With r²SCAN, we obtain for Ga5Rh3Sr2 (space group Ibam) an interband ε2 at 3 eV of 8.8 and an interband ε2 at 5 eV of 5.1.
Calculations on antimony(III) sulfide (Sb2S3) (space group P2_1/c) with r2SCAN+rVV10 yield a second-order elastic constant C44 of 11.4 GPa, a second-order elastic constant C55 of 23.5 GPa, a second-order elastic constant C66 of 8.3 GPa, a second-order elastic constant C15 of -0.1 GPa, a second-order elastic constant C25 of 1.0 GPa and a second-order elastic constant C35 of -0.1 GPa.
With r2SCAN+rVV10, we obtain for GeSb4Se4 (space group P-3m1) an EF-referenced center of mass of the occupied Sb 5p partial DOS of -3.79 eV, a per-atom electron population of the occupied Se(4p) states of 4.4 and an EF-referenced center of mass of the occupied Se 4p partial DOS of -3.64 eV.
Calculations on AgSc5 (space group Cm) with r²SCAN yield an electric field gradient Vzz at Ag of -4.74 ×10²¹ V/m² and an asymmetry parameter of the electric field gradient at Ag of 0.93.
Calculations on AlAu4La2Ge3 (space group P-4m2) with r²SCAN yield a second-order elastic constant C11 of 155 GPa, a second-order elastic constant C12 of 58.7 GPa, a second-order elastic constant C13 of 87.5 GPa, a second-order elastic constant C33 of 136 GPa, a second-order elastic constant C44 of 50.4 GPa and a second-order elastic constant C66 of 37.0 GPa.
Calculations on IrHf2Ge2 (space group C2/m) with r²SCAN yield a real part of the dielectric constant at a wavelength of 633 nm of 7.7 and an ε2 at 633 nm of 20.
Calculations on Pd4LaGe (space group Cmmm) with r²SCAN yield a reflectance at 450 nm of 48 %, a reflectance at 550 nm of 54 %, a reflectance at 633 nm of 61 % and a reflectance at 650 nm of 62 %.
Calculations on calcium superoxide (Ca(O2)2) (space group P2/m) with HSE06 yield a theoretical Eg (direct) of 2.35 eV.